DFT results

orthorhombic Ti10O13N3 (Cmcm) by r²SCAN, for the best-conducting or the mean polarisation (remark: above a zero of ε1 at 1.65 eV that is too damped to count) → energy of the first plasmon for the polarisation of highest conductivity or averaged over polarisations 11.92 eV
triclinic Ta7Ca6N14 (P-1) by r²SCAN, for the best-conducting or the mean polarisation → energy of the first plasmon for the polarisation of highest conductivity or averaged over polarisations 1.77 eV
monoclinic NbLi4O4 (P2/c), wavelength: 633, thickness: 10 by r²SCAN, for the best-conducting or the mean polarisation (remark: above a zero of ε1 at 0.31 eV that is too damped to count) → energy of the first plasmon for the polarisation of highest conductivity or averaged over polarisations 1.82 eV
tetragonal GaPdNa8 (P4/nmm) by r²SCAN, for the best-conducting or the mean polarisation → energy of the first plasmon for the polarisation of highest conductivity or averaged over polarisations 6.21 eV
hexagonal Ga4NiSr16Si27 (P-6m2), wavelength: 633, thickness: 10 by r²SCAN+rVV10, for the best-conducting or the mean polarisation (remark: above a zero of ε1 at 1.96 eV that is too damped to count) → energy of the first plasmon for the polarisation of highest conductivity or averaged over polarisations 13.39 eV
tetragonal Nb2TaN4 (P4/mmm), wavelength: 633, thickness: 10 by PBEsol, for the best-conducting or the mean polarisation (remark: above a zero of ε1 at 1.64 eV that is too damped to count) → energy of the first plasmon for the polarisation of highest conductivity or averaged over polarisations 14.42 eV
Cs2K5GaAs2 (C2/m), wavelength: 555, thickness: 200 by r²SCAN, for the best-conducting or the mean polarisation → energy of the first plasmon for the polarisation of highest conductivity or averaged over polarisations 1.53 eV
rhombohedral Ge2Se3 (R-3m) by r²SCAN, for the best-conducting or the mean polarisation (remark: above a zero of ε1 at 1.31 eV that is too damped to count) → energy of the first plasmon for the polarisation of highest conductivity or averaged over polarisations 18.69 eV
Zn3SiAs4 (I-42m) by r²SCAN+rVV10, for the best-conducting or the mean polarisation (remark: above a zero of ε1 at 2.03 eV that is too damped to count) → energy of the first plasmon for the polarisation of highest conductivity or averaged over polarisations 16.07 eV
cubic Co2LaSr3H12 (Pn-3m), wavelength: 555, thickness: 200 by r²SCAN, for the best-conducting or the mean polarisation (remark: above a zero of ε1 at 0.92 eV that is too damped to count) → energy of the first plasmon for the polarisation of highest conductivity or averaged over polarisations 11.63 eV
triclinic Nb2ON2F (P-1) by r²SCAN, for the best-conducting or the mean polarisation (remark: above a zero of ε1 at 1.33 eV that is too damped to count) → energy of the first plasmon for the polarisation of highest conductivity or averaged over polarisations 13.94 eV
tetragonal Mo3Si4 (I4/mmm) by r²SCAN, for the best-conducting or the mean polarisation (remark: above a zero of ε1 at 0.67 eV that is too damped to count) → energy of the first plasmon for the polarisation of highest conductivity or averaged over polarisations 22.07 eV
Ti9Ge2N8 (P-3m1) by r²SCAN, for the best-conducting or the mean polarisation (remark: above a zero of ε1 at 3.42 eV that is too damped to count) → energy of the first plasmon for the polarisation of highest conductivity or averaged over polarisations 12.90 eV
tetragonal Hf5Te4 (I4/m) by r²SCAN, for the best-conducting or the mean polarisation (remark: above a zero of ε1 at 2.01 eV that is too damped to count) → energy of the first plasmon for the polarisation of highest conductivity or averaged over polarisations 18.78 eV
monoclinic CuGe2AsTe (P21/c) by r²SCAN+rVV10, for the best-conducting or the mean polarisation (remark: above a zero of ε1 at 1.38 eV that is too damped to count) → energy of the first plasmon for the polarisation of highest conductivity or averaged over polarisations 16.38 eV
MgBi2O (Pmna) by r²SCAN, for the best-conducting or the mean polarisation (remark: above a zero of ε1 at 0.18 eV that is too damped to count) → energy of the first plasmon for the polarisation of highest conductivity or averaged over polarisations 5.02 eV
trigonal Sc2LuSe6 (P-3m1) by r²SCAN+rVV10, for the best-conducting or the mean polarisation → energy of the first plasmon for the polarisation of highest conductivity or averaged over polarisations 0.75 eV
cubic Nb3N4 (Pm-3m) by r²SCAN, for the best-conducting or the mean polarisation → energy of the first plasmon for the polarisation of highest conductivity or averaged over polarisations 1.69 eV
Bi2Hg4TaF12 (P1) by r²SCAN+rVV10, for the best-conducting or the mean polarisation → energy of the first plasmon for the polarisation of highest conductivity or averaged over polarisations 3.39 eV
orthorhombic IrTh6S4 (Cmcm) by r²SCAN, for the best-conducting or the mean polarisation (remark: above a zero of ε1 at 2.98 eV that is too damped to count) → energy of the first plasmon for the polarisation of highest conductivity or averaged over polarisations 13.68 eV
tetragonal Ni2CaSrH6 (P4/mmm) by r²SCAN, for the best-conducting or the mean polarisation → energy of the first plasmon for the polarisation of highest conductivity or averaged over polarisations 1.88 eV
rhombohedral Ga14Zn3Ta2Ge (R-3m) by r²SCAN, for the best-conducting or the mean polarisation → energy of the first plasmon for the polarisation of highest conductivity or averaged over polarisations 14.85 eV
In2AlS4 (Fd-3m) by r²SCAN, for the best-conducting or the mean polarisation → energy of the first plasmon for the polarisation of highest conductivity or averaged over polarisations 1.66 eV
cubic YLa2O4 (Fd-3m) by r²SCAN, for the best-conducting or the mean polarisation (remark: above a zero of ε1 at 1.21 eV that is too damped to count) → energy of the first plasmon for the polarisation of highest conductivity or averaged over polarisations 10.98 eV